Calculated properties

[In(C₂H₃N₃)₂(H₂O)₄]³⁺ in aqueous solution, octahedral, singlet, ligand bound by 2 ring N, protonated at ring N ×2; ligand, in any protonation state: 1,2,4-triazole; ωB97M-V/SMD//B3LYP-D4 with no outer waters; Wiberg bond order from In to the ligand's ring N: 0.41; Wiberg bond order from In to water: 0.30